Computed values

r²SCAN predicts that the recoil ejection of F from the surface of H-terminated Si(100)-(2×1) (initially one H per dimer atom) with 0.8 H atoms per nm² replaced by F (kick along the outward normal to the F atom, which has 1 F-Si bond to the surface and is outermost, 1.18 nm² cell at 0 K) (remark: Bader's method divides the host's own bonds unreliably) has a mean Bader charge on the bonded Si neighbors before the kick of 0.77 e.